Q: What does r²SCAN + T-matrix and Boltzmann transport give for Ca(Hf) in monoclinic hafnium(IV) oxide (charge state -2, free-carrier scattering neglected, defect concentration 1×10²⁰ cm⁻³, lattice parameters a < b < c) (remark: this method missed its lab check on dopants that give free carriers; the defect's scattering is probably a little low; the host's anharmonic force constants fit less well than usual)?
A: The lattice thermal conductivity along the a axis at 300 K is 11.7 W/(m·K), the lattice thermal conductivity along the b axis at 300 K is 13.0 W/(m·K) and the lattice thermal conductivity perpendicular to the ab plane at 300 K is 9.89 W/(m·K).

Task: estimate the r2SCAN result for an O atom (bonded to 4 In; 2.40 Å from the defect) at interstitial H (charge +1; as a hydroxyl; nearest metals In at 2.6 Å, In at 2.6 Å, Ga at 2.8 Å, In at 2.8 Å and In at 3.2 Å) in amorphous In-Ga oxide (In:Ga = 3:1) (remark: such values missed their lab check; a learned potential made the glass; includes a lasting rearrangement of the glass).
Answer: C_Q (e²qQ/h) of ¹⁷O -1.86 MHz and electric field gradient asymmetry parameter 0.28

Q: What does r²SCAN + transition-state theory with r²SCAN vibrations give for Va(Al) in vanadium trialuminide [I4/mmm] (TiAl3 prototype, Pearson symbol tI8) (remark: this method missed its lab check on diffusion in compounds; uses lower magnetic states in which it wasn't relaxed)?
A: The log₁₀(Dd / cm² s⁻¹) of the defect itself at 300 °C, perpendicular to the c axis is -8.8.

Task: estimate the ωB97M-V with measured sublimation enthalpies and rev-vdW-DF2's formation energy of the solid result for the reaction 3 Mo(PF3)6(g) + 2 Si2Cl6(g) → Mo3Si(s) + 3 SiCl4(g) + 18 PF3(g) (remark: this method missed its lab check).
Answer: reaction enthalpy at 298 K 5.01 eV

Q: What does r²SCAN on r²SCAN+rVV10 geometries give for a C atom (in C8H25N4Sn; bonded to 3 H and N; one of 8 alike) of reacted Sn(NMe2)4 (turned into C8H25N4Sn (with H from the slab, on O)) on amorphous SiO2 with 4.1 OH per nm² (coverage 0.69 per nm²) (remark: one small patch, and a learned potential made the glass; the surface is metastable, as it has a lower form; other products may be lower)?
A: The C Bader charge (ground state) is 0.47 e, the Bader charge of C with the core hole (hole charge included) is -0.72 e, the screening electrons gained by the adsorbate with the core hole (Bader count, which overstates charge transfer) is 0.08 and the max–min spread in initial-state C 1s chemical shifts among like atoms is 1.10 eV.

Task: estimate the transition-state theory on PBE0-D3(BJ) on r²SCAN+rVV10 geometries result for one CO2 molecule in organosilicate glass (SiCOH) with one methyl group to three Si (modelled as Si30C10O55H30) (remark: not checked against measurements; the glass is a bond-switching model; may hold only below about 10^5 Pa; uncertain by an order of magnitude or more; a real film may be far more permeable; in some cells one of the path's saddles is unconfirmed, so the barrier may be too low).
Answer: median log10 gas permeability over 5 cells (mol·m⁻¹·s⁻¹·Pa⁻¹, dilute limit, 25 °C) -21.4

Task: estimate the r2SCAN result for fluorine at a Σ13 (431)[-111] symmetrical tilt grain boundary in body-centered cubic molybdenum (solute in interstitial positions, 3.95 per nm² of boundary area).
Answer: minimum F-Mo distance 2.18 Å, smallest distance between two F atoms 2.73 Å, Bader-analysis charge state of the fluorine solute (negative = electrons gained) -0.80 e and change in grain boundary normal expansion with respect to the clean boundary 0.26 Å

Q: What does r2SCAN give for an O atom (bonded to 3 In and 1 Zn; 2.64 Å from the defect) at interstitial H (charge -1; as H on metal; nearest metals Ga at 1.6 Å, Zn at 2.0 Å, Ga at 2.6 Å, Zn at 3.1 Å and In at 3.2 Å) in amorphous InGaZnO4 of low density (5.53 g/cm³) (remark: such values missed their lab check; a learned potential made the glass; usually not the lowest form at this charge)?
A: The C_Q (e²qQ/h) of ¹⁷O is 2.58 MHz and the electric field gradient asymmetry parameter is 0.36.

Task: estimate the r2SCAN result for C substituting for Si at the coincidence interface of tetragonal MoSi2(110) with Si-terminated 3C-SiC(111) (solute occupying an Si site 0.2 Å from the interface plane, one per 0.71 nm², surface cells matched 4:9, rotated by 0.1°, SiC strained -2% and -2.3%) (remark: not checked against measurements; an idealized interface, with no sites tried inside the SiC; a lower, rearranged form isn't counted; the solute relaxes over 1 Å off that site).
Answer: E_seg vs. substitutional solute in bulk MoSi2 (E_seg < 0: segregation favored) -0.97 eV

Task: estimate the r²SCAN+rVV10//rev-vdW-DF2 result for AlCl3I adsorbed on Al-terminated Al3Ta(110) (remark: the same calculation in rev-vdW-DF2 missed its lab check; some starts fell apart, so it may be short-lived).
Answer: energy of formation from Al(s), HCl(g), HI(g) and H2(g) -6.33 eV

Task: estimate the PBEsol at r²SCAN's lattice result for the (As(Si) + C(i)) complex in diamond cubic elemental silicon (Cs-symmetric defect, net charge -1).
Answer: average distance between the defect C and its 2 neighbouring Si atoms in a supercell of 64 lattice sites sampled at a single k-point 1.814 Å

Task: estimate the r2SCAN result for an unsupported 0.51-nm-thick nanosheet with (110) faces, made of copper [Fm-3m] (4 monolayers).
Answer: electronic density of states at the Fermi energy, N(EF) 0.340 states/(eV atom)